First-principles data

| formula | case | theory | greatest force pulling the S back [eV/Å] | rise of the S at the greatest force [Å] | angle of its flight from the normal (as the S comes clear) [degrees] | kinetic energy of its lateral motion (as the S comes clear) [eV] | kinetic energy of the slab (as the S comes clear) [eV] | largest displacement in the slab (as the S comes clear) [Å] |
|---|---|---|---|---|---|---|---|---|
| initially bare monoclinic HfO2(-111), then modified (O replaced by S: 3.1 per nm²) | recoil ejection of S from the surface, kick along the outward normal to the S atom, which has 2 S-Hf bonds to the surface and is outermost, 1.31 nm² cell at 0 K, one trajectory after a recoil of 7.964 eV | r²SCAN molecular dynamics | 4.10 | 0.80 | 25 | 0.16 | 0.21 | 0.42 |